First-principles data

In dangling-bond defect (two In–As back bonds, one In–O) in the interfacial region of HfO$_{2}$ on In-terminated InAs(001), 0.3 Å into the InAs from interface 1, the upper cation-terminated (001) face of InAs against HfO2, total charge 0, reaction: In• + HCl → In-Cl + H / LC-ωPBE (remark: one path at one site in one model; the released atom ends up bonded, not free; an end point may not be fully relaxed; not checked against measurements) / E$_{IS}$ relative to neutral DB + HCl(g): 0.92 eV / ΔE$_{TS}$ vs. DB⁰ + HCl(g): 1.06 eV
Ge dangling bond backed by two Si and one Ge near the interface of SiO$_{2}$ on relaxed Si$_{0.25}$Ge$_{0.75}$(001), 0.9 Å into the Si0.25Ge0.75 from interface 1, total charge 0, reaction: among the atoms of Ge• + HCl, a step that breaks Cl-H and forms Ge-H and Si-Cl / HSE06 hybrid DFT (remark: one path at one site in one model; only one step of a longer route, starting from an intermediate; not checked against measurements) / E$_{IS}$ relative to neutral DB + HCl(g): 0.38 eV